compound; case; method; remark; result
gaseous CoS2; name: cobalt disulfide; ωB97X-D3(BJ); a ground state's spin is unsure; "Hirshfeld charge on Co 0.37 e; Hirshfeld atomic charge of each S -0.19 e; Hirshfeld Nα − Nβ for the Co atom 2.83; Hirshfeld Nα − Nβ for each S atom 1.08"
gaseous CoI(CO)⁻; doublet, anion of: carbonyliodocobalt; ωB97X-D3(BJ); -; "Hirshfeld charge on Co -0.18 e; Hirshfeld charge on I -0.47 e; carbonyl ligand Hirshfeld charge q(CO) -0.35 e; Hirshfeld Nα − Nβ for the Co atom 1.30; Hirshfeld Nα − Nβ for the I atom 0.01; Hirshfeld spin population of the CO ligand -0.31"
gaseous Co(tmeda); name: (tetramethylethylenediamine)cobalt; ωB97X-D3(BJ); a ground state's spin is unsure; "Hirshfeld charge on Co -0.31 e; Hirshfeld charge on the tetramethylethylenediamine ligand 0.31 e; Hirshfeld Nα − Nβ for the Co atom 2.82; Hirshfeld spin population on the tetramethylethylenediamine ligand 0.18"
gaseous CoEt(CO)3; name: tricarbonyl(ethyl)cobalt; ωB97X-D3(BJ); -; "Hirshfeld charge on Co -0.03 e; net Hirshfeld charge on the Et ligand 0.04 e; minimum Hirshfeld charge on a single CO ligand -0.01 e; max. signed Hirshfeld charge on one CO ligand 0.02 e"
gaseous CoCl2Br⁻; quartet, anion of: bromodichlorocobalt; ωB97X-D3(BJ); -; "Hirshfeld charge on Co 0.24 e; Hirshfeld atomic charge of each Cl -0.41 e; Hirshfeld charge on Br -0.42 e; Hirshfeld Nα − Nβ for the Co atom 2.69; Hirshfeld Nα − Nβ for each Cl atom 0.10; Hirshfeld Nα − Nβ for the Br atom 0.10"
gaseous CoF(CO)2⁻; doublet, anion of: dicarbonylfluorocobalt; ωB97X-D3(BJ); -; "Hirshfeld charge on Co -0.07 e; Hirshfeld charge on F -0.43 e; Hirshfeld partial charge on each coordinated CO -0.25 e; Hirshfeld Nα − Nβ for the Co atom 1.30; Hirshfeld Nα − Nβ for the F atom 0.08; Hirshfeld spin population on each CO ligand -0.19"
gaseous CoCl2(OH); name: dichloro(hydroxo)cobalt; ωB97X-D3(BJ); -; "Hirshfeld charge on Co 0.47 e; Hirshfeld atomic charge of each Cl -0.18 e; Hirshfeld charge of the hydroxo ligand -0.11 e; Hirshfeld Nα − Nβ for the Co atom 2.95; Hirshfeld Nα − Nβ for each Cl atom 0.32; Hirshfeld spin population of the OH ligand 0.41"
gaseous CoCp(CO)2⁺; doublet, cation of: dicarbonyl(cyclopentadienyl)cobalt; ωB97X-D3(BJ); -; "Hirshfeld charge on Co 0.20 e; Hirshfeld charge of the cyclopentadienyl ligand 0.41 e; Hirshfeld partial charge on each coordinated CO 0.20 e; Hirshfeld Nα − Nβ for the Co atom 0.98; Cp spin population (Hirshfeld) 0.00; Hirshfeld spin population on each CO ligand 0.01"
gaseous CoCl3⁻; quartet, anion of: cobalt trichloride; ωB97X-D3(BJ); -; "Hirshfeld charge on Co 0.25 e; Hirshfeld atomic charge of each Cl -0.42 e; Hirshfeld Nα − Nβ for the Co atom 2.69; Hirshfeld Nα − Nβ for each Cl atom 0.10"
gaseous Co(MeCp)2⁺; singlet, cation of: bis(methylcyclopentadienyl)cobalt; ωB97X-D3(BJ); -; "Hirshfeld charge on Co 0.18 e; Hirshfeld charge on each methylcyclopentadienyl ligand 0.41 e"
gaseous CoCp(CO)2⁻; doublet, anion of: dicarbonyl(cyclopentadienyl)cobalt; ωB97X-D3(BJ); -; "Hirshfeld charge on Co -0.05 e; Hirshfeld charge of the cyclopentadienyl ligand -0.46 e; Hirshfeld partial charge on each coordinated CO -0.24 e; Hirshfeld Nα − Nβ for the Co atom 1.21; Cp spin population (Hirshfeld) 0.15; Hirshfeld spin population on each CO ligand -0.18"
gaseous CoBr⁻; quartet, anion of: cobalt monobromide; ωB97X-D3(BJ); a ground state's spin is unsure; "Hirshfeld charge on Co -0.49 e; Hirshfeld charge on Br -0.51 e; Hirshfeld Nα − Nβ for the Co atom 2.90; Hirshfeld Nα − Nβ for the Br atom 0.10"
gaseous CoBr(CO)⁺; quartet, cation of: bromo(carbonyl)cobalt; ωB97X-D3(BJ); -; "Hirshfeld charge on Co 0.65 e; Hirshfeld charge on Br 0.04 e; carbonyl ligand Hirshfeld charge q(CO) 0.32 e; Hirshfeld Nα − Nβ for the Co atom 2.64; Hirshfeld Nα − Nβ for the Br atom 0.34; Hirshfeld spin population of the CO ligand 0.03"
gaseous CoCp(CO)(N2)⁻; doublet, anion of: carbonyl(cyclopentadienyl)(dinitrogen)cobalt; ωB97X-D3(BJ); the ion is at best metastable; "Hirshfeld charge on Co -0.04 e; Hirshfeld charge of the cyclopentadienyl ligand -0.49 e; carbonyl ligand Hirshfeld charge q(CO) -0.31 e; Hirshfeld charge on the dinitrogen ligand -0.16 e; Hirshfeld Nα − Nβ for the Co atom 1.38; Cp spin population (Hirshfeld) 0.12"
gaseous CoF4⁻; quintet, anion of: cobalt tetrafluoride; ωB97X-D3(BJ); -; "Hirshfeld charge on Co 0.48 e; Hirshfeld atomic charge of each F -0.37 e; Hirshfeld Nα − Nβ for the Co atom 3.22; Hirshfeld Nα − Nβ for each F atom 0.20"
gaseous Co(CO)2(NO); name: dicarbonyl(nitrosyl)cobalt; ωB97X-D3(BJ); -; "Hirshfeld charge on Co 0.11 e; Hirshfeld partial charge on each coordinated CO 0.02 e; Hirshfeld charge on the nitrosyl ligand -0.16 e"
gaseous Co(C2H4); name: (ethylene)cobalt; ωB97X-D3(BJ); a ground state's spin is unsure; "Hirshfeld charge on Co 0.09 e; ethylene ligand charge (Hirshfeld) -0.09 e; Hirshfeld Nα − Nβ for the Co atom 1.25; Hirshfeld spin population on the ethylene ligand -0.25"
gaseous Co(EtCp)⁺; quartet, cation of: (ethylcyclopentadienyl)cobalt; ωB97X-D3(BJ); -; "Hirshfeld charge on Co 0.60 e; Hirshfeld charge on the EtCp ligand 0.40 e; Hirshfeld Nα − Nβ for the Co atom 2.48; Hirshfeld spin population on the ethylcyclopentadienyl ligand 0.52"
gaseous Co(SiH3)(CO); name: carbonyl(silyl)cobalt; ωB97X-D3(BJ); -; "Hirshfeld charge on Co 0.20 e; Hirshfeld (stockholder) charge q on the silyl ligand -0.25 e; carbonyl ligand Hirshfeld charge q(CO) 0.05 e; Hirshfeld Nα − Nβ for the Co atom 2.07; Hirshfeld spin population on the SiH₃ ligand -0.01; Hirshfeld spin population of the CO ligand -0.06"
gaseous CoMe(CO)4⁺; doublet, cation of: tetracarbonyl(methyl)cobalt; ωB97X-D3(BJ); -; "Hirshfeld charge on Co 0.14 e; methyl ligand Hirshfeld charge q(Me) 0.02 e; minimum Hirshfeld charge on a single CO ligand 0.20 e; max. signed Hirshfeld charge on one CO ligand 0.22 e; Hirshfeld Nα − Nβ for the Co atom 1.02; integrated Hirshfeld spin density on the methyl group -0.08"
gaseous CoMe(CO)⁺; quartet, cation of: carbonyl(methyl)cobalt; ωB97X-D3(BJ); -; "Hirshfeld charge on Co 0.66 e; methyl ligand Hirshfeld charge q(Me) 0.06 e; carbonyl ligand Hirshfeld charge q(CO) 0.28 e; Hirshfeld Nα − Nβ for the Co atom 2.62; integrated Hirshfeld spin density on the methyl group 0.34; Hirshfeld spin population of the CO ligand 0.04"
gaseous CoOCl2⁺; quintet, rearranged, cation of: dichlorooxocobalt; ωB97X-D3(BJ); -; "Hirshfeld charge on Co 0.66 e; Hirshfeld charge on O -0.12 e; least positive chlorine partial atomic charge (Hirshfeld) 0.22 e; Hirshfeld charge of the most positive chlorine atom 0.24 e; Hirshfeld Nα − Nβ for the Co atom 2.73; Hirshfeld Nα − Nβ for the O atom 1.22"
gaseous CoCl2(PH3)⁺; quintet, cation of: dichloro(phosphine)cobalt; ωB97X-D3(BJ); a ground state's spin is unsure; "Hirshfeld charge on Co 0.49 e; Hirshfeld atomic charge of each Cl 0.00 e; Hirshfeld charge on PH3 0.51 e; Hirshfeld Nα − Nβ for the Co atom 2.91; Hirshfeld Nα − Nβ for each Cl atom 0.45; phosphine ligand Hirshfeld spin population 0.19"
gaseous Co(iPr-amd); name: (N,N'-diisopropylacetamidinato)cobalt; ωB97X-D3(BJ); -; "Hirshfeld charge on Co 0.20 e; Hirshfeld charge on the N,N'-diisopropylacetamidinato ligand -0.20 e; Hirshfeld Nα − Nβ for the Co atom 1.93; Hirshfeld spin population on the N,N'-diisopropylacetamidinato ligand 0.07"